{"compound": "isolated neutral Be–Ba atom pair", "system": "lowest-energy state found, with respect to the isolated atoms", "method": "scalar-relativistic ωB97M-V", "remark": "not checked against measurements", "interatomic potential energy U(r) at r = 0.125 Å [eV]": 10146.9, "interatomic potential energy U(r) at r = 0.15 Å [eV]": 7409.6, "interatomic potential energy U(r) at r = 0.2 Å [eV]": 4335.9, "interatomic potential energy U(r) at r = 0.25 Å [eV]": 2710.9, "interatomic potential energy U(r) at r = 0.3 Å [eV]": 1792.6, "interatomic potential energy U(r) at r = 0.35 Å [eV]": 1250.0}
{"compound": "gaseous Si2H6", "system": "name: disilane", "method": "ωB97M-V//ωB97X-D3(BJ)", "energy change on structural relaxation of the cation after vertical ionization [eV]": -0.97}
{"compound": "O interstitial in 2:3:1 (In:Ga:Zn) amorphous In-Ga-Zn oxide", "system": "site with a peroxide configuration at q = 0, one O bonded to two In (2.10, 2.13 Å), the other to Ga (1.91 Å) and In (2.33 Å)", "method": "HSE06 (relaxed in HSE06)", "remark": "a learned potential made the glass; not checked against measurements, and a related check on crystals missed; one site in one model; a lower form of another sort isn't counted", "effective U of the defect [eV]": -0.87}
{"compound": "phenol adsorbed on bare Mo(110)", "system": "molecular adsorption, coverage 0.89 nm⁻²", "method": "r2SCAN+rVV10", "length of the shortest adsorbate-to-surface C-Mo bond [Å]": 2.20, "length of the shortest adsorbate-to-surface O-Mo bond [Å]": 2.40, "largest change in d(C–C) from the free to the adsorbed molecule [Å]": 0.074, "largest change in carbon-oxygen bond length on adsorption [Å]": 0.039, "largest change in carbon-hydrogen bond length on adsorption [Å]": 0.021}
{"compound": "amorphous In-Ga-Zn-O (In:Ga:Zn = 5:1:6)", "system": "Zn atom (bonded to 4 O; 2.91 Å from the defect) at an O vacancy holding one H (charge -1; as H on metal; the missing O was bonded to 1 In, 1 Ga and 2 Zn; nearest metals Zn at 2.0 Å, In at 2.1 Å, Zn at 2.3 Å, Ga at 2.4 Å and Zn at 2.9 Å)", "method": "LAK on r2SCAN geometries", "remark": "such values missed their lab check; a learned potential made the glass; it may ionize in a larger cell; metals trap two of the electrons, and in HSE06 such forms are almost never as stable as charge +1; the sign means little, as η is near 1", "⁶⁷Zn quadrupole coupling C_Q (eQV_zz/h) [MHz]": 21.6}
{"compound": "clean monoclinic HfO2(-111) substrate after HF adsorption", "system": "coverage 0.76 per nm², reacted: split into F (on Hf) and H (on O), 1 F-H bond opened", "method": "r2SCAN+rVV10", "Σq_Bader over the original adsorbate atoms [e]": -0.14, "adsorption-induced change in vacuum level, ΔE_vac [eV]": 0.13}
{"compound": "indium zinc oxide (amorphous, 5 In per 1 Zn)", "system": "In atom (bonded to 6 O; 3.11 Å from the defect) at interstitial H (charge -1; as H on metal; nearest metals In at 1.8 Å, In at 2.6 Å, In at 2.7 Å, In at 3.0 Å and In at 3.1 Å)", "method": "HSE06 on r2SCAN geometries", "remark": "such values missed their lab check, which had only other elements; a learned potential made the glass; usually not the lowest form at this charge", "¹¹⁵In quadrupole coupling C_Q (eQV_zz/h) [MHz]": 245}
{"compound": "amorphous SiO2 on amorphous InGaZnO4", "system": "Si atom (bonded to 1 F at 1.58 Å and 3 O at 1.58 to 1.66 Å; bonded to the added F; 1.5 Å into the amorphous SiO2 from the interface) at an O vacancy with added F (charge +1; 2.1 Å into the amorphous SiO2 from the interface) in a stack", "method": "r2SCAN ΔSCF on HSE06 geometries", "remark": "atoms' shifts narrowly missed their lab check; one small model of the interface; includes a wider rearrangement of the stack; atoms move off their sites; the frozen core made Si's shifts 12% too large in test molecules", "defect-induced shift in the Si 2p binding energy of the same atom [eV]": 0.73}